Simulation summary

Task: estimate the LDA result for SnGe<sub>6</sub>C in P3m1 (uniaxially strained by +3% along [0001], zero transverse strain).
Answer: density of states within about 0.2 eV of the Fermi level 0.057 states/eV per atom, energy relative to the unstrained cell 10.44 meV/atom and uniaxial stress, positive in tension 5.302 GPa

Task: estimate the PBEsol result for CdSnSeTe in R3m (remark: doubtful).
Answer: density of states within about 0.2 eV of the Fermi level 0.153 states/eV per atom